| Formula | Symmetry | Case | Theory | Remark | Result | measured |
|---|---|---|---|---|---|---|
| monoclinic Sc3InGa2N6 | Cm, no. 8 | - | GGA-PBEsol | - | electron effective mass m* 0.45 mₑ | - |
| Ti2ZrCN2 | I4/mmm | (110) surface, 8.8 Å film | PET-OMAD-S (machine-learned potential) | - | surface formation energy 1.3 J/m2 | - |
| orthorhombic Nb2SC | Imm2, no. 44 | (010) facet, slab thickness = 4.8 Å | PET-MAD-S 1.6 (machine-learned potential) | - | surface formation energy 2.4 J/m2 | - |
| BiSbS3 | Cm | sheet, 2 layers | PBE+D3(BJ) | - | electron effective mass m* 0.41 mₑ | - |
| monoclinic ordered Ge0.5Si0.5O2 | Pc, no. 7 | (010) facet, slab thickness = 5.1 Å | SevenNet-l3i5 (machine-learned potential) | - | surface formation energy 0.6 J/m2 | - |
| zincblende GaSb | - | point defect Li_i[0], Sb-rich limit, 32-atom supercell | r2SCAN+D4+SOC | doubtful: it includes the strain energy of another functional's geometry | energy of formation 0.1 eV | - |
| monoclinic CrAlB3 | Cm, no. 8 | (010) facet, slab thickness = 4.4 Å | GGA-PBEsol | doubtful | work function φ 4.3 eV | - |
| β-cristobalite SiO2 | I-42d, no. 122 | (110) facet, slab thickness = 10.7 Å | GGA-PBE | - | ionization potential (IP) 8.2 eV | SiO2 (amorphous): ionisation energy 9.4 eV |
| monoclinic Mg4Zn3O7 | C2/m, no. 12 | - | r²SCAN | - | atomic volume 9 Å^3/atom | - |
| orthorhombic ordered Sn0.5Ge0.5O2 | Cmmm, no. 65 | point defect V_O[0] (next to 1 Ge and 2 Sn), 24 atoms per supercell | GGA-PBEsol | - | average outward displacement of the defect's nearest neighbors -0.099 Å; maximum displacement of a host atom from its unrelaxed position 0.198 Å | - |
| tetragonal Na2Mn2AsSb | P4mm, no. 99 | point defect Ge_As, 1 out of 4 | GGA-PBEsol | doubtful | cell spin magnetic moment 0.166 μ_B; maximum spin magnetic moment on a single atom 3.388 μ_B | - |
| cubic AuLiZn2 | Fm-3m, no. 225 | - | r2SCAN+D4 | - | near-Fermi-level density of states (DOS, window half-width ≈ 0.4 eV) 0.261 states/eV per atom | - |
| In2S2Se | C2 | - | GGA-PBE | - | cell parameter a 11.70 Å; cell length b 6.784 Å; lattice parameter c 7.164 Å; angle β between the conventional lattice vectors a and c 122.2 deg | - |
| TaMoSe4 | P-6m2 | Te substituting for Se (next to 3 Ta), 1 in 16 | r2SCAN+D3(BJ) | - | substitution energy 1.0 eV | - |
| cubic Mo6IrPt | Pm-3, no. 200 | point defect Ag_Pt, 1 out of 4 | r²SCAN | - | near-Fermi-level density of states (DOS, window half-width ≈ 0.4 eV) 0.997 states/eV per atom | - |
| MnP-type PdGe | - | (010) facet, slab thickness = 7.1 Å | r²SCAN | - | average nearest-neighbor distance ⟨dNN⟩ 2.460 Å; vertical distance between the film's topmost and bottommost nuclei 5.217 Å; shortest nearest-neighbor distance 2.438 Å | - |
| AuCu3Sn4 | C2/m | (010) surface, 6.3 Å film | r²SCAN | - | near-Fermi-level density of states (DOS, window half-width ≈ 0.2 eV) 0.461 states/eV per atom | - |
| trigonal PtSTe | P-3m1, no. 164 | point defect Cl_Te, 1 out of 8 | r2SCAN+D3(BJ) | - | substitution energy -0.3 eV | - |
| rhombohedral InCu3O2 | R-3m, no. 166 | - | MACE-MPA-0 (machine-learned potential) | - | elastic stiffness coefficient c11 59.46 GPa; elastic stiffness coefficient c12 50.16 GPa; elastic stiffness coefficient c13 29.75 GPa; elastic stiffness coefficient c33 43.29 GPa; elastic stiffness coefficient c44 -4.95 GPa | - |
| orthorhombic HfNb3O8 | Pmmm, no. 47 | - | r²SCAN | - | near-Fermi-level density of states (DOS, window half-width ≈ 0.4 eV) 0.410 states/eV per atom | - |
| rhombohedral TiTaCN | R3m, no. 160 | (11-20) facet, slab thickness = 7.7 Å | GGA-PBEsol | - | near-Fermi-level density of states (DOS, window half-width ≈ 0.2 eV) 0.421 states/eV per atom | - |
| zincblende AlP | - | (110) facet, slab thickness = 9.7 Å | PET-OMat-S (machine-learned potential) | - | surface formation energy 0.9 J/m2 | - |
| Cd3S2Se | P3m1 | (11-20) surface, 8.5 Å film | GGA-PBEsol | - | ionization potential (IP) 6.0 eV | - |
| Ca2Ge | I4/mmm | neutral Ca vacancy, under +1.5% of biaxial strain in the (001) plane, 24-atom cell, Ca-rich | PET-OMat-S+D3(BJ) (machine-learned potential) | - | energy of formation 2.8 eV | - |
| monoclinic SnSSe | Cm, no. 8 | - | PBE+D3(BJ) | - | atomic volume 24 Å^3/atom | - |
| rocksalt HfC | - | - | GGA-PBEsol | - | cell parameter a 4.618 Å | a = 4.643 Å (NaCl type) |
| HfSe2 | - | point defect Br_Se in a sheet, with 4.17% bromine | GGA-PBEsol | - | geometric thickness (center to center of the outermost atoms) 3.238 Å; average distance from the dopant site to its 3 nearest neighbors 2.808 Å; relative variation of the area per atom -0.628 % | - |
| trigonal PdSe | P-3m1, no. 164 | point defect Cu_Pd, 1 out of 18 | GGA-PBE | - | cell parameter a 3.882 Å; lattice parameter c 5.724 Å; average distance from the dopant site to its 8 nearest neighbors 2.678 Å; change in cell volume per atom -0.345 % | - |
| orthorhombic CeRhAs | Pnma, no. 62 | point defect As_Rh[0], 24 atoms per supercell | r²SCAN | - | average outward displacement of the defect's nearest neighbors 0.154 Å; maximum displacement of a host atom from its unrelaxed position 0.253 Å | - |
| monoclinic CuClBr | Cm, no. 8 | - | PBE+D3(BJ) | - | mean layer spacing 5.728 Å | - |
| monoclinic ordered Sn2.5Ge0.5N4 | Pm, no. 6 | - | GGA-PBE | doubtful | hole conductivity effective mass (directional harmonic mean) 1.995 mₑ | - |
| InAl2N3 | Pm | - | GGA-PBE | - | volumetric mass density 4.754 g/cc; average nearest-neighbor distance ⟨dNN⟩ 1.945 Å; cell parameter a 5.659 Å; cell length b 3.252 Å; lattice parameter c 8.003 Å; angle β between the conventional lattice vectors a and c 90.10 deg | - |